| crystal | space group | system | experiment | theory | remark | formation energy [eV/atom] |
|---|---|---|---|---|---|---|
| tetragonal RuWTaTi | P4mm, no. 99 | - | - | LDA | doubtful: it includes the strain energy of another functional's geometry | -0.32 |
| monoclinic AgSrO2 | C2/m, no. 12 | - | - | r²SCAN+rVV10 | - | -1.70 |
| Gd2Co2B3C | P1 | - | - | PET-OMat-S (machine-learned potential) | - | -0.32 |
| tetragonal CoFe7 | I4/mmm, no. 139 | - | - | MACE-MPA-0 (machine-learned potential) | - | -0.01 |
| Nb3VO10 | P1 | - | - | r2SCAN | - | -2.82 |
| orthorhombic CuAuBa2 | Amm2, no. 38 | - | - | r²SCAN+D3(BJ)-ATM | doubtful: it includes the strain energy of another functional's geometry | -0.37 |
| cubic Cu3Ti5 | Im-3m, no. 229 | - | - | mBEEF | - | 0.00 |
| 1T-CoSe2 | - | - | CoSe2 (phase not stated): formation enthalpy = -105.5 kJ/mol (298 K) | LDA | - | -0.39 |
| Co2N | P-31m | - | - | PBEsol | - | -0.05 |
| Ba2PbPdO4 | I4/mmm | - | - | HSE06 | doubtful: it includes the strain energy of another functional's geometry | -1.74 |
| tetragonal In2ZnZr3 | P4/mmm, no. 123 | - | - | HSE06 | doubtful: it includes the strain energy of another functional's geometry | -0.36 |
| orthorhombic CuCaP2 | Cmcm, no. 63 | - | - | HSE06 | doubtful: it includes the strain energy of another functional's geometry | -0.59 |
| cubic Ga4Rh4Zr3HfMg4 | P-43m, no. 215 | - | - | PBEsol | - | -0.55 |
| tetragonal Nb2Ti3ZrSb2 | I4mm, no. 107 | - | - | r²SCAN+SOC | - | -0.39 |
| orthorhombic CrCoP2 | Pmc2_1, no. 26 | - | - | r2SCAN | - | -0.51 |
| orthorhombic Mo2W2VNbTa2 | Cmcm, no. 63 | - | - | TPSS | doubtful: it includes the strain energy of another functional's geometry | -0.09 |
| SrPdIn | Pnma | - | - | r2SCAN | - | -0.72 |
| orthorhombic InPt6Mg5 | Immm, no. 71 | - | - | r2SCAN | - | -0.88 |
| monoclinic InCdAgS3 | Cm, no. 8 | - | - | r²SCAN+D3(BJ)+SOC | doubtful: it includes the strain energy of another functional's geometry | -0.68 |
| monoclinic Zr4S5SeTe2 | Pm, no. 6 | - | - | r²SCAN+SOC | doubtful: it includes the strain energy of another functional's geometry | -1.59 |
| Sn4SO2Se3Te2 | Pm | - | - | r²SCAN+rVV10 | - | -0.54 |
| monoclinic AlB3PSbAs2 | Cm, no. 8 | - | - | PET-MAD-S 1.6 (machine-learned potential) | - | 0.07 |
| orthorhombic Ni2Y3Si2 | Immm, no. 71 | - | - | MACE-MPA-0 (machine-learned potential) | - | -0.71 |
| monoclinic Co6Fe2Sc5Zr3 | C2, no. 5 | - | - | MACE-MPA-0 (machine-learned potential) | - | -0.30 |
| tetragonal Ti3Te2 | I4/mmm, no. 139 | isolated sheet, 1 layer | - | r²SCAN+rVV10 | doubtful: it includes the strain energy of another functional's geometry | -0.57 |
| tetragonal Ga2Ir4SrGe4 | I-42m, no. 121 | - | - | r2SCAN | - | -0.56 |
| tetragonal Hg2AgBSe4 | I-4, no. 82 | - | - | LDA | - | -0.12 |
| monoclinic WMg3O6 | P2_1/c, no. 14 | - | - | HSE06 | - | -2.53 |
| tetragonal Cs2GeBr5I | I4mm, no. 107 | - | - | PET-OMat-S (machine-learned potential) | - | -1.22 |
| monoclinic FeSc4Te | C2/c, no. 15 | - | - | optPBE-vdW | doubtful: it includes the strain energy of another functional's geometry | -0.49 |
| Ru6Pt | C2/m | - | - | PET-OMAD-S (machine-learned potential) | - | 0.09 |
| orthorhombic Ag2CaTeSe4 | Imma, no. 74 | - | - | PBEsol | - | -0.48 |